{"formula": "B grain boundary diffusion along the Σ9 (114)[1-10] symmetric tilt boundary in fcc Rh", "xc": "r2SCAN", "remark": "this method missed its lab check", "diffusion activation energy along [1-10], including any defect formation [eV]": 0.89, "diffusion activation energy along [22-1], including any defect formation [eV]": 2.14, "minimum activation energy over directions, referenced to bulk diffusion [eV]": -1.28, "difference between grain-boundary and bulk activation energies plus segregation energy (lowest-barrier direction) [eV]": -1.89}
{"formula": "amorphous Ga2O3", "case": "Ga atom (bonded to 4 O; 2.46 Å from the defect) at an O vacancy holding two H (charge +2; as one H on metal and a hydroxyl; the missing O was bonded to 3 Ga; nearest metals Ga at 1.9 Å, Ga at 2.3 Å, Ga at 2.5 Å, Ga at 2.7 Å and Ga at 2.9 Å)", "xc": "r2SCAN", "remark": "not checked against measurements; a learned potential made the glass; without the cell's charged background, about 0.2 eV higher per unit of positive charge; with the core hole its sign may differ", "initial-state contribution to the Ga 1s binding energy shift from the average over Ga atoms in the defect-free film [eV]": 0.63, "initial-state chemical shift of the Ga 1s XPS binding energy from the same atom's defect-free value [eV]": 0.42}
{"formula": "monoclinic HfO2", "case": "W_i defect, net spin moment: 1 μB for charge +3, 0 μB for charge +2", "xc": "HISS", "remark": "this method missed its lab check", "E(3+/2+) - E_VBM [eV]": 3.84, "E_CBM - E(3+/2+) [eV]": 2.73}
{"formula": "α-Al2O3", "sg": "R-3c, No. 167", "case": "Zn_Al–Zr_Al complex, charge +1, spin 1/2, about C1 symmetry, nucleus: Al with 6 O at 1.85 to 2.02 Å, 2.02 Å from the atom with the most spin", "xc": "PBEsol on HSE06 geometries", "²⁷Al nuclear quadrupole coupling constant (NQCC) [MHz]": 3.30, "net unpaired spin inside the atomic Voronoi polyhedron [electrons]": -0.003}
{"formula": "adsorbate-free α-quartz SiO2(0001) terminated by siloxane bridges", "case": "etch step (*O)3SiF + HF(g) + HF(g) → (*O)2SiF2 + *OH + HF(g) (HF breaking the Si-O back bond, with a second HF as the proton's relay; once the site has reacted with 1 HF), A_cell = 1.44 nm²", "xc": "HSE06-D3(BJ)//r2SCAN+rVV10", "remark": "one edge is a state of the slab's back", "calculated initial thin-slab band gap including surface states [eV]": 7.43, "energy of the highest occupied state of the initial slab, referenced to vacuum [eV]": -9.56, "E_LUMO (slab, before reaction, vs. vacuum) [eV]": -2.13, "calculated thin-slab E_gap incl. surface states after reaction and desorption of any volatile product [eV]": 7.37, "vacuum-referenced energy of the slab's highest occupied state after reaction and desorption of any volatile product [eV]": -9.48, "E_LUMO of the reacted slab (E_vac = 0, any gas product removed) [eV]": -2.11}
{"formula": "migration of the F atom deeper into Cu at its (100) surface", "case": "areal density 1.7 F nm⁻², inward hop from the lowest-energy on-surface site to the lowest-energy site between 2.15 and 4.3 Å deep", "xc": "r2SCAN+rVV10 + harmonic transition-state theory on rescaled rev-vdW-DF2 geometries and vibrations", "remark": "not checked against measurements; has an imaginary mode, so a lower structure may lie near; a lower route may have been missed; the saddle leads to a state with a displaced host atom", "log₁₀(k/s⁻¹) at 200 °C": -23.4, "log₁₀(k/s⁻¹) at 300 °C": -17.2, "log₁₀(k/s⁻¹) at 400 °C": -12.8}
{"formula": "a-SiOCN (11 at.% H, Si40O40N18C10H14 supercell)", "case": "reaction Si-N + H2S → Si-SH + H-N of one molecule with one Si-N bond, attack on Si bonded to 1 O and 3 N, at one 1.72 Å bond chosen for a low-energy TS, the leaving N linked to 1 H and 2 Si with angles of 116° and 116° to that bond", "xc": "PBE0-D3(BJ) on r2SCAN+rVV10 geometries", "remark": "not checked against measurements; the glass is a bond-switching model", "initial-state energy (molecule next to the bond) referenced to the free gas and the bare glass [eV]": -0.59}
{"formula": "β-Si3N4(0001) surface with 6.0 NH2/nm² and 6.0 NH/nm²", "case": "reaction N-Ta(NH2)2(NMe2)2* + NH3 → N-Ta(NH2)3(NMe2)* + HNMe2 (co-reactant's ligand exchange; following N-H* + Ta(NMe2)5 → N-Ta(NMe2)4* + HNMe2 and then N-Ta(NMe2)4* + NH3 → N-Ta(NH2)(NMe2)3* + HNMe2 and then N-Ta(NH2)(NMe2)3* + NH3 → N-Ta(NH2)2(NMe2)2* + HNMe2; the grafted Ta is bonded to one NH of the surface), A_cell = 1.50 nm²", "xc": "HSE06-D3(BJ)//r2SCAN+rVV10 with a ωB97M-V cluster correction", "remark": "not checked against measurements", "E_ads before reaction (negative = bound) [eV]": -0.42, "reaction energy from separated reactants to separated products [eV]": 0.01, "reaction energy ΔE from non-interacting reactants to adsorbed products, desorption not included [eV]": 0.11}
{"formula": "Ta2C", "sg": "P-3m1", "case": "B migration by the interstitial mechanism", "xc": "PBEsol on rescaled r2SCAN geometries", "remark": "not checked against measurements; a lower path may have been missed", "classical (001) in-plane migration barrier (no ZPE) [eV]": 3.91, "Em in the (001) plane (incl. r2SCAN ZPE) [eV]": 3.87}
{"formula": "GaN", "case": "Mn_Ga–Li_i complex, charge +1, spin 2, about C1 symmetry, nucleus: Ga with 4 N at 1.94 to 1.96 Å, 3.14 Å from the atom with the most spin", "xc": "r2SCAN on HSE06 geometries", "nuclear quadrupole coupling constant (NQCC) of gallium-69 [MHz]": 6.90, "net unpaired spin inside the atomic Voronoi polyhedron [electrons]": 0.009}
{"formula": "In-Zn-O in the amorphous phase (In:Zn at. ratio 1:5)", "case": "mean spectrum of 8 random O atoms, non-defective cell, melt-quench realization 3, spectrum broadened by 1 eV, photon energies calibrated using the experimental ZnO peak", "xc": "r2SCAN with half a core hole", "remark": "such values missed their lab check; a learned potential made the glass", "O K-edge XANES onset energy at σ = 0.25 Mb [eV]": 531.73, "centre of gravity of the oxygen K-edge X-ray absorption spectrum over 528–548 eV [eV]": 538.83, "energy of the 1st of 2 peaks in the oxygen K-edge X-ray absorption spectrum [eV]": 533.9, "O K-edge XAS peak position (peak 2 of 2) [eV]": 537.2}
{"formula": "gaseous SiHBr", "case": "name: bromosilylene", "xc": "binary-encounter-Bethe (BEB) theory on G0W0 levels//ωB97X-D3(BJ)", "remark": "not checked against measurements", "electron-impact ionization rate constant (Maxwellian EEDF, Te = 2 eV) [m³/s]": 3.9e-16, "electron-impact ionization rate constant (Maxwellian EEDF, Te = 3 eV) [m³/s]": 2.9e-15, "electron-impact ionization rate constant (Maxwellian EEDF, Te = 5 eV) [m³/s]": 1.7e-14, "electron-impact ionization rate constant (Maxwellian EEDF, Te = 10 eV) [m³/s]": 7.5e-14}
{"formula": "Ru(0001) with no preadsorbed species", "case": "band of the C-H stretch of CH bonded to two C (one mode per cell) at the reacting site before the step C5H5* + H* → CpH (earlier: CpH dissociates at a bond to H), 1.0 nm² per periodic cell", "xc": "rev-vdW-DF2", "remark": "not checked against measurements", "infrared intensity I⊥ (per cell, field perpendicular to the surface plane) [km/mol]": 0.7}
{"formula": "amorphous indium gallium zinc oxide with an atomic ratio of In:Ga:Zn = 1:2:1", "case": "Zn atom (bonded to 4 O; 3.72 Å from the defect) at interstitial H (charge +1; as a hydroxyl; nearest metals In at 2.6 Å, Zn at 2.7 Å, In at 2.8 Å, Zn at 2.9 Å and In at 3.0 Å)", "xc": "LAK on r2SCAN geometries", "remark": "such values missed their lab check; a learned potential made the glass", "C_Q(⁶⁷Zn) [MHz]": 21.1}
{"formula": "2-atom palladium cluster on the (111) surface of aluminum", "case": "lowest-energy structure lying parallel to the surface", "xc": "r2SCAN+rVV10", "shortest Pd-Pd internuclear distance in the cluster [Å]": 2.84, "min. distance to a surface aluminum atom [Å]": 2.37, "Hirshfeld net spin population N↑ − N↓ of the cluster [Bohr magnetons]": 0.0, "E_adh (vs. isolated cluster at its as-adsorbed geometry, positive if bound) [eV]": 8.21}
{"formula": "In-Ga-O in the amorphous phase (In:Ga at. ratio 1:5)", "case": "Ga atom (bonded to 4 O; 3.97 Å from the defect) at an O vacancy holding one H (charge -1; as H on metal; the missing O was bonded to 3 Ga; nearest metals Ga at 2.0 Å, Ga at 2.2 Å, Ga at 2.2 Å, Ga at 3.4 Å and In at 3.5 Å)", "xc": "LAK on r2SCAN geometries", "remark": "such values missed their lab check; a learned potential made the glass; it may ionize in a larger cell; metals trap two of the electrons, and in HSE06 such forms are almost never as stable as charge +1", "C_Q(⁷¹Ga) [MHz]": 15.9}
{"formula": "Ga-Zn-O in the amorphous phase (Ga:Zn at. ratio 5:1)", "case": "Ga atom (bonded to 4 O at 1.84 to 1.90 Å), defect-free, melt-quenched sample 5", "xc": "r2SCAN with semicore states", "remark": "such values missed their lab check; a learned potential made the glass", "C_Q(⁷¹Ga) [MHz]": 22.7}
{"formula": "amorphous indium gallium zinc oxide with an atomic ratio of In:Ga:Zn = 2:1:3", "case": "In atom (bonded to 5 O; to 6 O without the defect; 2.33 Å from the defect) at an O vacancy holding one H (charge -1; as H on metal; the missing O was bonded to 1 In, 1 Ga and 1 Zn; nearest metals Zn at 1.7 Å, Ga at 1.7 Å, In at 2.3 Å, In at 2.8 Å and Zn at 3.2 Å)", "xc": "r2SCAN", "remark": "not checked against measurements; a learned potential made the glass; it may ionize in a larger cell; metals trap two of the electrons, and in HSE06 such forms are almost never as stable as charge +1; without the cell's charged background, about 0.2 eV higher per unit of positive charge; with the core hole its sign may differ", "initial-state contribution to the In 1s binding energy shift from the average over In atoms in the defect-free film [eV]": 0.48, "initial-state chemical shift of the In 1s XPS binding energy from the same atom's defect-free value [eV]": 0.41}
{"formula": "gaseous Ge(OH)(OiPr)", "case": "name: hydroxo(isopropoxo)germanium", "xc": "binary-encounter-Bethe (BEB) theory on G0W0 levels//ωB97X-D3(BJ)", "remark": "not checked against measurements", "total electron ionization cross section at 10 eV [Å²]": 0.0108, "total electron ionization cross section at 12 eV [Å²]": 0.413, "total electron ionization cross section at 15 eV [Å²]": 1.90, "total electron ionization cross section at 20 eV [Å²]": 5.32, "total electron ionization cross section at 30 eV [Å²]": 10.4, "total electron ionization cross section at 50 eV [Å²]": 14.6}
{"formula": "aqueous-phase reaction of Sc(OH)2(NHScF2(H2O))(H2O) with H2O to give Sc(OH)2(NH2)(H2O) and ScF2(OH)(H2O)", "case": "1 M undissociated species in pure water, implicit solvent only", "xc": "DLPNO-CCSD(T)/CBS//B3LYP-D4 plus ωB97M-V/SMD solvation", "remark": "checked against only a few measurements", "Gibbs free energy of reaction at 25 °C [kJ/mol]": -48.8}
{"formula": "reaction Ti(N(CH3)2)3(Cp)* → Ti(CH3NCH2)(N(CH3)2)2(Cp)* + H* on Si-terminated C54-TiSi2(111) precovered with 17.6 Ti per nm²", "case": "slab cell with a surface area of 1.82 nm²", "xc": "rev-vdW-DF2", "remark": "the program warned about an electronic state", "C–H distance in the transition state, breaking bond [Å]": 1.46, "imaginary frequency of the transition state (magnitude, rigid slab) [cm-1]": 959, "zero-point vibrational energy correction to the forward reaction barrier [eV]": -0.15}
{"formula": "Al3Ru2", "sg": "I4/mmm, No. 139", "case": "iron diffusion by exchange with a vacancy, substitutional on the Al site, paired with an Al vacancy, chemical potentials limited by the elemental phases or spontaneous vacancy formation, competing compounds neglected", "xc": "optB86b-vdW on r2SCAN geometries", "remark": "the same calculation in r2SCAN missed its lab check; an upper bound; diffusion in real samples may be far faster", "Ru-rich activation energy for diffusion via equilibrium vacancies [eV]": 2.53, "Al-rich activation energy for diffusion via equilibrium vacancies [eV]": 3.65}
{"formula": "Ga-Zn-O in the amorphous phase (Ga:Zn at. ratio 1:2)", "case": "O atom (bonded to 1 Ga and 3 Zn; 3.20 Å from the defect) at an O vacancy holding one H (charge +1; as H on metal; the missing O was bonded to 3 Ga; nearest metals Ga at 1.8 Å, Ga at 1.9 Å, Ga at 2.5 Å, Zn at 3.4 Å and Zn at 3.6 Å)", "xc": "HSE06 on r2SCAN geometries", "remark": "such values missed their lab check; a learned potential made the glass; includes a lasting rearrangement of the glass", "¹⁷O quadrupolar coupling constant C_Q [MHz]": -2.51}
{"formula": "a shorted capacitor of wurtzite Al0.67Sc0.33N (0001) between W(110) electrodes", "case": "8 cation planes thick, ordered alloy with zigzag chains of the rarer cation, bcc W strained to fit the film, abrupt single-domain model, with 2/3 N added for each outermost cation at its top interface, at the bottom electrode", "xc": "TASK on r2SCAN+rVV10 geometries", "remark": "the same calculation in r2SCAN+rVV10 missed its lab check; an electrode reconstructed; includes any change in the interface's bonding", "switching-induced shift of the electron injection barrier (P away from minus toward the electrode) [eV]": -0.56}